HISS gives an O vacancy near the interface of amorphous SiO2 on amorphous InGaZnO4 (model 2) (1.2 Å into the amorphous InGaZnO4 from interface 1) (remark: one site in one model; a metastable level in HSE06; the glass itself may hold the carrier; the same calculation in HSE06 missed its lab check) a thermodynamic transition level ε(+1/0) relative to the valence band maximum of amorphous InGaZnO4 of 2.67 eV.

HISS predicts that an O vacancy near the interface of amorphous Al2O3 on amorphous InGaZnO4 (1.5 Å into the amorphous InGaZnO4 from interface 1) (remark: one site in one model; a metastable level in HSE06; the glass itself may hold the carrier; the carrier is trapped on other atoms nearby; the same calculation in HSE06 missed its lab check) has a thermodynamic transition level ε(+1/0) relative to the valence band maximum of amorphous InGaZnO4 of 3.18 eV.